Calculated properties

monoclinic PaRuGa₂ in #11 by DFT-r2SCAN -> density of states at the Fermi level 0.67 per eV per atom
monoclinic Rb₄PdPtAs₂ in #12 by r²SCAN+rVV10 -> Pd local moment 0.10 Bohr magnetons, Pt local moment 0.22 Bohr magnetons, As local moment 0.11 Bohr magnetons
In5Bi in C2/m by DFT-r2SCAN -> density of states at the Fermi level with spin-orbit coupling 0.48 per eV per atom
tetragonal LaPdGa₃ in #107 by DFT-r2SCAN -> atomic volume 20 Å³ per atom
monoclinic ZnP₂S₆ in #15 by r²SCAN shifted to the HSE06 gap -> energy at which direct absorption first reaches 1 per micrometre 3.32 eV, calculated absorption edge offset above Eg 0.27 eV, energy at which direct absorption first reaches 10 per micrometre 3.68 eV, absorption coefficient at 589 nm from direct transitions 0.00 per μm, ideal solar cell efficiency η (thickness L = 0.5 μm, direct absorption) 2.2 %
cubic SrScAl₄ in #216 by DFT-r2SCAN -> average Bader volume per Sr atom 18.0 Å^3, average Bader volume per Sc atom 14.3 Å^3, average Bader volume per Al atom 22.8 Å^3
orthorhombic Zr₃Co₂Zn₉ in #71 by DFT-r2SCAN -> average Bader volume per Zr atom 15.3 Å^3, average Bader volume per Co atom 14.0 Å^3, average Bader volume per Zn atom 15.6 Å^3
monoclinic Li₃Pm₂DySe₆ in #12 by DFT-r2SCAN -> electron m* (∥ b) 0.42 m_0, electron effective mass along a 0.42 m_0, out-of-plane (⊥ ab) electron effective mass m* 0.52 m_0
BaLaAgTe2Se in Cmcm by r²SCAN + SOC -> valence-band spin splitting Δv 0.00 meV, valence-band spin-splitting coefficient α 0.00 eV Å, conduction-band spin splitting 0.00 meV, spin-splitting coefficient αCB 0.00 eV Å
triclinic C₁₆H₂₆Cl₂N₂O₁₆ in #2 by r²SCAN+rVV10 -> single-crystal elastic constant C24 -3.1 GPa, single-crystal elastic constant C25 1.3 GPa, single-crystal elastic constant C26 -6.0 GPa, single-crystal elastic constant C34 -3.6 GPa, single-crystal elastic constant C35 -4.6 GPa, single-crystal elastic constant C36 -1.3 GPa
orthorhombic NbNi₂Pd₃ in #65 by DFT-r2SCAN -> ε2^inter(0.5 eV) 60, ε2^inter(0.75 eV) 38, ε2^inter(1 eV) 53, ε2^inter(1.25 eV) 47, ε2^inter(1.5 eV) 42, ε2^inter(2 eV) 32
cubic Zr₆PdZn in #200 by DFT-r2SCAN -> mean atoms-in-molecules (AIM) charge on Zr 0.60 e, mean atoms-in-molecules (AIM) charge on Pd -2.11 e, mean atoms-in-molecules (AIM) charge on Zn -1.48 e
orthorhombic Cu₅AuAl₂ in #55 by DFT-r2SCAN -> density of states at the Fermi level 0.29 per eV per atom
tetragonal Dy₂InGe₂ in #127 by DFT-r2SCAN -> CIE L* 78, CIELAB a* 6, b* (CIELAB color) -1, C* value in CIELAB color space 6
monoclinic Y₃Cu₂Ga₄ in #12 by DFT-r2SCAN -> mean atoms-in-molecules (AIM) charge on Y 1.65 e, mean atoms-in-molecules (AIM) charge on Cu -0.83 e, mean atoms-in-molecules (AIM) charge on Ga -0.82 e
tetragonal KCO in #139 by DFT-r2SCAN -> atomic volume 16 Å³ per atom
rhombohedral Na₂TlIn₆ in #166 by DFT-r2SCAN -> first-neighbor distance r(In–In) 2.97 angstrom, Na–In nearest-neighbor distance 3.43 angstrom, Na–Tl nearest-neighbor distance 3.45 angstrom
tetragonal Y₅Cu₂Au in #140 by DFT-r2SCAN -> 4d-projected electron count per Y site in the occupied bands 2.1, centroid of the occupied Y 4d PDOS (EF = 0) -1.52 eV, 3d-projected electron count per Cu site in the occupied bands 9.7, centroid of the occupied Cu 3d PDOS (EF = 0) -3.25 eV, 5d-projected electron count per Au site in the occupied bands 9.5, centroid of the occupied Au 5d PDOS (EF = 0) -5.14 eV
orthorhombic LaInGa in #74 by DFT-r2SCAN -> Fermi-level DOS projected onto La 5d orbitals (per eV per La atom) 0.87, Fermi-level DOS projected onto La 4f orbitals (per eV per La atom) 0.063, Fermi-level DOS projected onto In 5s orbitals (per eV per In atom) 0.009, Fermi-level DOS projected onto In 5p orbitals (per eV per In atom) 0.21, Fermi-level DOS projected onto Ga 4s orbitals (per eV per Ga atom) 0.018, Fermi-level DOS projected onto Ga 4p orbitals (per eV per Ga atom) 0.20
rhombohedral K₃(B₁₂H₁₂)Br in #166 by DFT-r2SCAN -> band gap pressure coefficient 130 meV/GPa, calculated dE_g/d ln V -2.36 eV, calculated volume deformation potential of the minimum direct band gap -2.81 eV, modulus of hydrostatic compression 18.2 GPa
orthorhombic GaSF in #58 by r²SCAN+rVV10 -> abs(CQ) for S 14.7 MHz, highest NQR transition frequency for S 7.40 MHz, fluorine electric field gradient (Vzz) 12.2 ×10²¹ V/m², fluorine electric field gradient (EFG) asymmetry parameter 0.05
orthorhombic Ag₃NbTe₂S₂ in #35 by r²SCAN+rVV10 -> single-crystal elastic constant C11 52.5 GPa, single-crystal elastic constant C12 21.7 GPa, single-crystal elastic constant C13 12.4 GPa, single-crystal elastic constant C22 44.7 GPa, single-crystal elastic constant C23 11.6 GPa, single-crystal elastic constant C33 51.0 GPa
triclinic RbMoH₂Cl₈ in #2 by r²SCAN+U+rVV10 -> H–Cl nearest-neighbor distance 1.30 angstrom, Mo–Cl nearest-neighbor distance 2.33 angstrom, Rb–Cl nearest-neighbor distance 3.25 angstrom
tetragonal ZrWRh₆ in #123 by DFT-r2SCAN -> formation enthalpy -0.5 eV atom⁻¹
Rh5Ga2As in Pbam by DFT-r2SCAN -> atomic volume 14 Å³ per atom
rhombohedral YCuAl₂ in #166 by DFT-r2SCAN -> 4d-projected electron count per Y site in the occupied bands 2.2, centroid of the occupied Y 4d PDOS (EF = 0) -1.94 eV, 3d-projected electron count per Cu site in the occupied bands 9.7, centroid of the occupied Cu 3d PDOS (EF = 0) -3.50 eV, 3p-projected electron count per Al site in the occupied bands 2.5, centroid of the occupied Al 3p PDOS (EF = 0) -3.13 eV
Mg4Ag3Ga in P4/mmm by DFT-r2SCAN (remark: metallic, and in good metals electrons carry most of the heat) -> ratio of bulk to shear moduli (K/G) 2.49, longitudinal wave velocity 4.26 km s⁻¹, transverse speed of sound 2.18 km s⁻¹, average sound speed v_avg 2.44 km s⁻¹, Debye temperature 276 K, glass limit of κ_lat 0.69 W/(m K)
orthorhombic SrPdSn in #62 by DFT-r2SCAN -> average Bader volume per Sr atom 19.4 Å^3, average Bader volume per Pd atom 26.9 Å^3, average Bader volume per Sn atom 28.1 Å^3
monoclinic Y₂Ti₂SiO₉ in #12 by DFT-r2SCAN -> hole mass 6° off the bc-plane normal 4.8 m_0, mh at 6° to [001] 6.4 m_0, b-axis hole mass mh,b 9.1 m_0
orthorhombic TbFe₆Ga₆ in #71 by DFT-r2SCAN -> ρλ along the worst axis 27.7 ×10⁻¹⁶ Ω m², degree of spin polarization of the current 65 %
hexagonal VCrGaC in #187 by DFT-r2SCAN -> Cr–C nearest-neighbor distance 1.99 angstrom, V–C nearest-neighbor distance 2.01 angstrom, Cr–Ga nearest-neighbor distance 2.66 angstrom, V–Ga nearest-neighbor distance 2.69 angstrom
tetragonal YAuTe₂ in #113 by r²SCAN+rVV10 -> calculated lowest direct bandgap 0.45 eV, calculated E_gap with SO coupling 0.26 eV